Calculated properties

When C$_{12}$H$_8$N$_2$O$_4$ [P$\bar{1}$] (at 2 GPa) is calculated with MS0, the electron effective mass m* is 0.92 m_0.

We ran MACE-MPA-0 (machine-learned potential) on RePd5 [Cmmm] (remark: without LO-TO splitting) and found that its highest optical phonon frequency at Γ is 203 cm^-1.

When In3S4 [P-43m] is calculated with DFT (r2SCAN), the electronic DOS in a window of about ±0.2 eV centered on the Fermi energy is 0.333 states/eV per atom and the total energy with respect to the Fd$\bar{3}$m structure is 67.87 meV per atom.

When BrCl$_2$Rb$_3$ [P$\bar{3}$m1] (using the K$_3$Cl$_2$Br cell parameters) is calculated with PBEsol+D3, the harmonic mean of the directional hole effective masses is 1.892 m_0.